DFT results

Li and Ti co-doped wurtzite GaN (8.33% and 16.7% of cation sites, respectively), stress-free, one quasi-random Ga36Ti8Li4N48 cell by HSE06 on r2SCAN+rVV10 geometries (remark: this method missed its lab check) -> calculated band gap E<sub>g</sub> (counting any defect levels) 2.14 eV